First-principles data

monoclinic Mn2O(PO4) (space group C2/c, no. 15) | r2SCAN+U | B0 137 GPa
Ca2RuSbO7 (space group Imma) | r2SCAN meta-GGA | B0 159 GPa
Hf3Ti2Co2Pd13 (space group P4/mmm) | r2SCAN meta-GGA | B0 191 GPa
Cu6FeSbO8 (space group C2/m) | r2SCAN+U | B0 121 GPa
Mg2CoO4 (space group Fd-3m) | r2SCAN+U | B0 164 GPa
tetragonal Fe2Co4AlGe (space group P4/mmm, no. 123) | r2SCAN meta-GGA | B0 209 GPa
Mn3GeC (space group Pm-3m) | r2SCAN meta-GGA | B0 99 GPa
rhombohedral Ni7Fe2Si3O16 (space group R3m, no. 160) | r2SCAN meta-GGA | B0 215 GPa